Calculated properties

r2SCAN meta-GGA gives the (0 0 1) surface plane of tetragonal Cu4Hf3 [I4/mmm] a γ_surf of 1.98 J/m2.
r2SCAN+rVV10 predicts that the (10-12) surface of Sc3GeN2 [P63/mmc] has a γ_surf of 1.98 J/m2.
r2SCAN meta-GGA gives the (1 1 4) surface plane of tetragonal Sn3Pd12Fe [P4/mmm] a γ_surf of 1.32 J/m2.
r2SCAN+U gives the (1 1 1) surface plane of monoclinic AgFeSe2O8 [C2/m] a γ_surf of 0.48 J/m2.
r2SCAN meta-GGA gives the (10-11) surface plane of hexagonal IrLa2Ge3 [P6/mmm] a γ_surf of 1.16 J/m2.
r2SCAN+rVV10 predicts that the (211) surface of PH4Br [P4/nmm] has a γ_surf of 0.28 J/m2.
r2SCAN meta-GGA predicts that the (01-15) surface plane of rhombohedral Ir7Dy3B2 [R-3m] has a γ_surf of 2.14 J/m2.
r2SCAN+rVV10 predicts that the (210) surface of Cs2RbYBr6 [Fm-3m] (remark: perhaps lowered by a distortion) has a γ_surf of 0.24 J/m2.
r2SCAN meta-GGA gives the (12-32) surface plane of rhombohedral TiSc3O6 [R-3] a γ_surf of 1.46 J/m2.
r2SCAN meta-GGA predicts that the (1 1 0) surface plane of tetragonal Zr21S8 [I4/m] has a γ_surf of 1.55 J/m2.
r2SCAN meta-GGA predicts that the (11-20) surface plane of rhombohedral Nb3N2 [R-3c] has a γ_surf of 2.69 J/m2.
r2SCAN meta-GGA predicts that the (10-13) surface plane of trigonal Mn3Si2Se6 [P-31c] (remark: perhaps lowered by a distortion) has a γ_surf of 0.53 J/m2.
r2SCAN meta-GGA gives the (0 1 1) surface plane of orthorhombic AlMnY [Imma] a γ_surf of 1.42 J/m2.
r2SCAN meta-GGA gives the (1 1 0) surface plane of triclinic Cr6O11 [P-1] a γ_surf of 1.34 J/m2.
r2SCAN meta-GGA predicts that the (01-12) surface of C6H12PN3 [R3m] has a γ_surf of 0.06 J/m2.
r2SCAN meta-GGA predicts that the (30-31) surface plane of hexagonal cesium magnesium iodide (CsMgI3) [P6_3/mmc] has a γ_surf of 0.11 J/m2.
r2SCAN+U gives the (013) surface of inverse spinel NiFe2O4 [Imma] a γ_surf of 1.61 J/m2.
r2SCAN meta-GGA gives the (1 1 2) surface plane of tetragonal Ga2Fe3Mn3 [P-4m2] a γ_surf of 1.66 J/m2.
r2SCAN meta-GGA predicts that the (10-10) surface plane of δ-Al3Ni2 [P-3m1] (non-spin-polarized) has a γ_surf of 1.98 J/m2.
r2SCAN+rVV10 gives the (1 0 1) surface plane of tetragonal Al2CTe [I-42d] (remark: may be polar) a γ_surf of 1.35 J/m2.
r2SCAN meta-GGA predicts that the (10-11) surface of MnAl3 [P-6m2] has a γ_surf of 1.34 J/m2.
r2SCAN meta-GGA gives the (1 3 0) surface plane of orthorhombic BeNa2Se2 [Ibam] a γ_surf of 0.38 J/m2.
r2SCAN meta-GGA predicts that the (1 0 0) surface plane of orthorhombic Ru5Zr2Si3 [Cmc2_1] has a γ_surf of 2.36 J/m2.
r2SCAN+rVV10 gives the (1 1 0) surface plane of TlSe-type thallium indium diselenide (remark: may be polar) a γ_surf of 0.72 J/m2.